| Crystal | System | Method | Remark | Result |
|---|---|---|---|---|
| amorphous In-Ga-Zn oxide (In:Ga:Zn = 1:4:1) | In atom (bonded to 5 O at 2.11 to 2.22 Å), defect-free, quenched sample 7 | LAK on r²SCAN geometries | such values missed their lab check, which had only other elements; a learned potential made the glass | quadrupole coupling C_Q of ¹¹⁵In 259 MHz |
| a-InGaO (In:Ga = 1:2) | In atom (bonded to 7 O; to 5 O without the defect; 2.57 Å from the defect) at interstitial H (charge +1; as a hydroxyl; nearest metals Ga at 2.4 Å, In at 2.6 Å, In at 2.7 Å, In at 2.9 Å and Ga at 3.1 Å) | LAK on r²SCAN geometries | such values missed their lab check, which had only other elements; a learned potential made the glass | quadrupole coupling C_Q of ¹¹⁵In 163 MHz |
| a-InZnO (In:Zn = 5:1) | In atom (with a share of the trapped electrons; neighbours O at 2.02, 2.16 and 2.29 Å; nearest metal In at 2.89 Å; 2.79 Å from the defect) at interstitial H (charge -1; as a hydroxyl; nearest metals Zn at 2.6 Å, In at 2.6 Å, In at 2.7 Å, In at 2.8 Å and In at 2.8 Å) | DFT-r2SCAN | such values missed their lab check, which had only other elements; a learned potential made the glass; it may ionize in a larger cell; metals trap two of the electrons, and in HSE06 such forms are almost never as stable as charge +1; includes a lasting rearrangement of the glass | quadrupole coupling C_Q of ¹¹⁵In -418 MHz; field-gradient asymmetry η 0.78 |
| a-InGaO (In:Ga = 1:1) | In atom (bonded to 5 O; 2.64 Å from the defect) at an O vacancy holding one H (charge -1; as H on metal; the missing O was bonded to 3 In and 1 Ga; nearest metals Ga at 1.9 Å, In at 2.4 Å, In at 2.6 Å, In at 2.7 Å and In at 3.1 Å) | DFT-r2SCAN | such values missed their lab check, which had only other elements; a learned potential made the glass; it may ionize in a larger cell; metals trap two of the electrons, and in HSE06 such forms are almost never as stable as charge +1; includes a lasting rearrangement of the glass | quadrupole coupling C_Q of ¹¹⁵In 125 MHz; field-gradient asymmetry η 0.63 |